First-principles data

Compound  Space group  System  Theory  Remark  Calculated E_gap [eV]  observed
ordered PdIn0.5Al0.5  P4/mmm, tetragonal  -  HISS  -  0.00  -
CrCo5  P4/mmm  -  AM05  -  0.00  -
CsK3Au2Bi2  Pm  -  DFT (LDA)  -  0.76  -
Al2Cu2Rh  Cm, monoclinic  cell parameters taken from AgCu2Al2  DFT-HSE06  -  0.00  -
KLiCu2Br4  I222  -  DFT-HSE06  -  3.45  -
Al2AsP  C222  -  DFT-HSE06  -  2.10  -
SeSr  R3m, rhombohedral  -  DFT-HSE06  -  3.20  SeSr (NaCl type, Fm-3m): band gap = 3.81 eV (single crystal, 2 K, indirect, X conduction band to Gamma valence band)
CCl2Lu2  R-3m, rhombohedral  at 4.5 GPa  optB88-vdW  -  0.82  -
AgGa2Ge5  Fmmm  -  DFT-HSE06  doubtful: it relaxed to a cell whose proportions differ from the given one's by over 8%  0.00  -
Rb2KTlI4  P2/m  +2.4% uniaxial strain along [100]  DD-r²SCANH  -  5.60  -
Nb7Ta2  C2/m, monoclinic  -  PBEsol+DMFT  -  0.00  -
BaCF  C2/m, monoclinic  -  DFT-HSE06  -  4.58  -
CuIrGeS4  Imma  -  DD-RSH-CAM  -  1.45  -
InAlSb2  P3m1  -2.25% biaxial strain in the (0001) plane, other dimensions held  r²SCAN+rVV10  -  0.84  -
MoRhZr2  Fm-3m, cubic  -  PBEsol+SOC  -  0.00  -
C2N2VZr3  P-6m2, hexagonal  -  DFT-r2SCAN  -  0.00  -
ordered Zn0.25Cd0.75S0.25Se0.5Te0.25  Cm, monoclinic  -  DFT-HSE06  -  1.34  -
AuCuSc  Cmcm, orthorhombic  -  DFT (LDA)  -  0.00  -
CdHgMg2Te6Zn2  P2, monoclinic  biaxially strained by +2.4% in the (001) plane  DFT (LDA)  doubtful: the gap is so narrow that the bands may be crossed or inverted  0.04  -
AgNi2Sn  P4/mmm, tetragonal  -  SCAN+rVV10  -  0.00  -
CaCu2P2  P-3m1, trigonal  -  DFT-HSE06  -  0.00  -
B2Ga2NSr  I4/mmm, tetragonal  at 5 GPa  DFT-HSE06  -  0.00  -
CuIrNi  I4mm, tetragonal  cell parameters taken from CoNiCu  PBEsol+SOC  -  0.00  -
Ga6InP7  R3m, rhombohedral  -  PBEsol+D3  -  1.18  -